First-principles data

PBEsol gives diffusion of the pair of substitutional B and a vacancy on Si sites along the (211) twin boundary in C11b WSi2 (remark: not checked against measurements) a segregation energy relative to the same defect in bulk WSi2 (negative = favourable) of -1.82 eV.